DFT results

crystal  symmetry  case  theory  remark  isotropic ³¹P hyperfine coupling constant [MHz]  anisotropic part of the ³¹P hyperfine tensor, (A∥ − a_iso)/2 [MHz]
zinc-blende InP  F-43m  Na on In's site, charge -1, spin 1/2, about C3v symmetry, nucleus: P with 3 In at 2.55 to 2.56 Å and 1 Na at 2.79 Å, with the most spin  r²SCAN on HSE06 geometries  the isotropic part lacks core polarization  201  193
zinc-blende GaP  F4̄3m  pair made of a silicon-on-gallium substitution and hydrogen at an interstitial site, charge +1, spin 1/2, about C3v symmetry, nucleus: P with 1 H at 1.62 Å and 3 Ga at 2.34 Å, with the most spin  r²SCAN on HSE06 geometries  this charge is never the stable one; the isotropic part lacks core polarization  355  155